Ge5SnS5Se in P3m1, at 6 GPa | DFT (PBEsol) (remark: doubtful) | longest center-to-vertex distance in the S coordination polyhedron 2.770 Å
FeIr3 in P63/mmc | HSE06 hybrid DFT (remark: not the ground state) | net spin moment 0.95 μ_B/atom